Formula, Space group, Case, Theory, Result
Cs₂K₃NaH₄F₂, No. 5, "(001) biaxial strain, ε = +1.5%", DFT (r2SCAN), strain energy 0.976 meV atom⁻¹; average in-plane stress (tensile positive) 0.435 GPa
Rb2KTeH, P4/mmm, "+3% uniaxial strain along [100], other dimensions held", r²SCAN+D3(BJ)-ATM, strain energy 3.208 meV atom⁻¹; axial stress under uniaxial loading (tensile positive) 1.004 GPa
Sc₃As₂S, No. 71, "(100) biaxial strain, ε = -2%", DFT (LDA), strain energy 10.29 meV atom⁻¹; average in-plane stress (tensile positive) -4.616 GPa
Ca₂HgF₆, No. 71, "(001) biaxial strain, ε = -2.4%", DFT (r2SCAN), strain energy 7.237 meV atom⁻¹; average in-plane stress (tensile positive) -3.641 GPa
2H-Si₀.₅Ge₀.₅, -, shear strain of +1.2% between the [112̄0] and [0001] directions, GFN1-xTB (tight binding), strain energy 0.306 meV atom⁻¹; shear stress τ 0.357 GPa
ZrFeRhGa, F-43m, -0.75% biaxial strain in the (001) plane, MACE-MPA-0 (machine-learned potential), strain energy 0.979 meV atom⁻¹; average in-plane stress (tensile positive) -1.367 GPa
calcium dioxide, No. 15, "(001) biaxial strain, ε = -4.5%", DFT (PBEsol), strain energy 34.61 meV atom⁻¹; average in-plane stress (tensile positive) -10.40 GPa
black orthorhombic caesium lead iodide, -, "uniaxial ε_[100] = -2.4%, ε⊥ = 0", DFT (PBEsol), strain energy 1.439 meV atom⁻¹; axial stress under uniaxial loading (tensile positive) -0.465 GPa